DFT results

crystal; symmetry; method; result; experimental value
triclinic SiBPO6; P1; PBE; "density 2.79 g/cm^3; atomization energy per atom 6.06 eV per atom"; -
rhombohedral RbNbF6; R-3m; PBE; "density 3.26 g/cm^3; E_hull (compound itself excluded from the hull) -180 meV per atom; atomization energy per atom 5.02 eV per atom"; -
orthorhombic YCoH4; Cmcm; PBEsol; "density 5.35 g/cm^3; density of states at the Fermi level 0.17 per eV per atom"; -
monoclinic Sr3UO6; P21/c; r²SCAN+rVV10; "density 6.21 g/cm^3; E_hull (compound itself excluded from the hull) -34 meV per atom; atomization energy per atom 6.28 eV per atom"; -
hexagonal GdCo5; P6/mmm; r2SCAN; "density 9.02 g/cm^3; E_hull (compound itself excluded from the hull) 0 meV per atom; atomization energy per atom 4.67 eV per atom; density of states at the Fermi level 1.20 per eV per atom"; density 8.86 g/cm³
rhombohedral Rb3AuSe2; R-3c; PBE; "density 4.16 g/cm^3; E_hull (compound itself excluded from the hull) -64 meV per atom; atomization energy per atom 2.74 eV per atom"; -
monoclinic AuVF7; Cm; r²SCAN+U; density 4.62 g/cm^3; -
orthorhombic Sr4CuO5; Cmcm; r2SCAN; "density 5.10 g/cm^3; E_hull (compound itself excluded from the hull) 29 meV per atom; atomization energy per atom 5.08 eV per atom"; -
monoclinic CsLiHg2Br6; C2/m; r²SCAN+rVV10; "density 5.74 g/cm^3; E_hull (compound itself excluded from the hull) 30 meV per atom; atomization energy per atom 2.35 eV per atom"; -
trigonal Rb2HfBr6; P-3m1; r²SCAN+rVV10; "density 4.70 g/cm^3; E_hull (compound itself excluded from the hull) 17 meV per atom; atomization energy per atom 3.76 eV per atom"; -
tetragonal KHF2; -; PBE; "density 2.26 g/cm^3; E_hull (compound itself excluded from the hull) 11 meV per atom; atomization energy per atom 3.64 eV per atom"; density 2.37 g/cm³
tetragonal PtAu2I4; I4/m; r²SCAN+D4; density 6.51 g/cm^3; -
monoclinic K3Mn2Si2O8; C2; PBE; "density 2.78 g/cm^3; E_hull (compound itself excluded from the hull) 56 meV per atom; atomization energy per atom 5.06 eV per atom; density of states at the Fermi level 0.59 per eV per atom"; -
orthorhombic LaYO3; Pnma; PBE; "density 5.91 g/cm^3; E_hull (compound itself excluded from the hull) 35 meV per atom; atomization energy per atom 7.02 eV per atom"; -
trigonal NaCo2InSe4; P-3m1; r²SCAN+rVV10; "density 5.29 g/cm^3; E_hull (compound itself excluded from the hull) 50 meV per atom; atomization energy per atom 3.68 eV per atom"; -
trigonal Gd2O2Te; P-3m1; r2SCAN; "density 7.97 g/cm^3; E_hull (compound itself excluded from the hull) 91 meV per atom; atomization energy per atom 6.30 eV per atom"; -